{"formula": "InSbS3", "sg": "Cmc21", "case": "-2.4% uniaxial strain along [010]", "xc": "HSE06+D3(BJ)", "remark": "without LO-TO splitting", "highest optical phonon frequency at Γ [cm⁻¹]": 333}
{"formula": "Ga2NAs", "sg": "R3m", "xc": "PBEsol", "remark": "without LO-TO splitting", "highest optical phonon frequency at Γ [cm⁻¹]": 552}
{"formula": "α-MgCl2", "sg": "R-3m", "xc": "SevenNet-l3i5+D3(BJ) (machine-learned potential)", "remark": "without LO-TO splitting", "highest optical phonon frequency at Γ [cm⁻¹]": 331}
{"formula": "Ti2Mo2C3", "sg": "C2/m", "case": "+0.75% biaxial strain in the (001) plane", "xc": "r2SCAN", "remark": "without LO-TO splitting", "highest optical phonon frequency at Γ [cm⁻¹]": 722}
{"formula": "ZnNi2Si2", "sg": "I4/mmm", "xc": "PBEsol", "remark": "without LO-TO splitting", "highest optical phonon frequency at Γ [cm⁻¹]": 526}
{"formula": "RbYLuF7", "sg": "Amm2", "xc": "PBEsol", "remark": "without LO-TO splitting", "highest optical phonon frequency at Γ [cm⁻¹]": 506}
{"formula": "LaAuO2", "sg": "R-3m", "case": "+1% (0001) biaxial strain", "xc": "BLYP", "remark": "without LO-TO splitting", "highest optical phonon frequency at Γ [cm⁻¹]": 570}
{"formula": "WOF4", "sg": "I4", "xc": "vdW-DF2", "remark": "without LO-TO splitting", "highest optical phonon frequency at Γ [cm⁻¹]": 838}
{"formula": "TlMgScCl6", "sg": "P312", "xc": "HSE06", "remark": "without LO-TO splitting", "highest optical phonon frequency at Γ [cm⁻¹]": 333}
{"formula": "Fe2MnPd", "sg": "Cmmm", "xc": "r2SCAN", "remark": "not the ground state; doubtful; without LO-TO splitting", "highest optical phonon frequency at Γ [cm⁻¹]": 286}
{"formula": "Rb2TeS2", "sg": "Cmc2_1", "case": "(001) plane strained biaxially by +3%, remaining dimensions unchanged", "xc": "r2SCAN", "remark": "without LO-TO splitting", "highest optical phonon frequency at Γ [cm⁻¹]": 338}
{"formula": "Cu2NiCo", "sg": "P4/mmm", "xc": "EAM (force field)", "remark": "without LO-TO splitting", "highest optical phonon frequency at Γ [cm⁻¹]": 302}
{"formula": "Ga2SbS4", "sg": "I4/m", "case": "+2.4% biaxial strain in the (001) plane", "xc": "PBEsol", "remark": "without LO-TO splitting", "highest optical phonon frequency at Γ [cm⁻¹]": 383}
{"formula": "Li4CdN2", "sg": "R-3m", "xc": "PBEsol", "remark": "without LO-TO splitting", "highest optical phonon frequency at Γ [cm⁻¹]": 628}
{"formula": "SrSc2O4", "sg": "Ama2", "case": "(010) plane strained biaxially by +1%, remaining dimensions unchanged", "xc": "PBEsol", "remark": "without LO-TO splitting", "highest optical phonon frequency at Γ [cm⁻¹]": 723}
{"formula": "AuPd4In", "sg": "P3m1", "xc": "PBEsol", "remark": "without LO-TO splitting", "highest optical phonon frequency at Γ [cm⁻¹]": 223}